Calculated properties

| compound | symmetry | experiment | method | result |
|---|---|---|---|---|
| BaHfO2S | P4/mmm | - | HSE06@PBE | calculated minimum direct energy gap 3.761 eV |
| bcc iron | - | C12 = 141 GPa (α, single crystal), C44 = 117 GPa (bcc), ordered moment = 2.22 μB (bcc, for Fe, polarised neutron diffraction), Poisson's ratio = 0.293 (293 K, soft), longitudinal speed of sound = 5900 m/s (typical value), transverse speed of sound = 3.23 km/s (293 K, isotropic solid) | PBEsol | stiffness matrix element C12 175.9 GPa; stiffness matrix element C44 128.2 GPa; maximum atom-resolved spin moment 2.158 μ_B; Poisson's ratio (Voigt–Reuss–Hill average) 0.303; polycrystalline longitudinal sound velocity 6.535 km s⁻¹; transverse elastic wave velocity in the polycrystal 3.477 km s⁻¹ |